Simulation summary

Sc2AlBiO6 (space group R3, No. 146); GGA-PBEsol; incompressibility 163 GPa
CuInSeS (space group Cc); PET-OMat-S (machine-learned potential); incompressibility 58 GPa
Mg3Cd3Zn6Se11S (space group P31m, No. 157); PET-MAD-S 1.6 (machine-learned potential); incompressibility 53 GPa
CoNi4Al5 (space group P4/m, No. 83); EAM (force field); incompressibility 166 GPa
Sc4InAl2N7 (space group Cm, No. 8); PET-OMAD-S (machine-learned potential); incompressibility 205 GPa
Rh2LiAuPb8 (space group P422, No. 89); PET-OMAD-S (machine-learned potential); incompressibility 66 GPa
ordered Sn0.5Ge0.5Bi2Te4 (space group Cm, No. 8); SevenNet-l3i5+D3(BJ) (machine-learned potential); incompressibility 45 GPa
ordered Ga0.25Al0.75P0.25Sb0.25As0.5 (space group Pm, No. 6); PET-OMAD-S (machine-learned potential); incompressibility 64 GPa
NbV2Si6 (space group C222, No. 21); PET-OMAD-S (machine-learned potential); incompressibility 171 GPa
Co2CuAuIn3Al3 (space group Pm, No. 6); PET-OMat-S (machine-learned potential); incompressibility 96 GPa
ordered Zn0.75Cd0.25O (space group P-43m, No. 215); SevenNet-0 (machine-learned potential); incompressibility 121 GPa
In4AsN3 (space group P-43m, No. 215); PET-MAD-S 1.6 (machine-learned potential); incompressibility 106 GPa
Mn2Pt2SnSb (space group R3m, No. 160); SevenNet-l3i5 (machine-learned potential); incompressibility 113 GPa
ordered Cd0.25Hg0.25Zn0.5S (space group P3m1, No. 156); GGA-PBE; incompressibility 59 GPa
CoIrNi2Si8 (space group R-3m, No. 166); GGA-PBEsol; incompressibility 174 GPa
zinc silicon nitride (ZnSiN2) (space group R3m, No. 160); GGA-PBE; incompressibility 168 GPa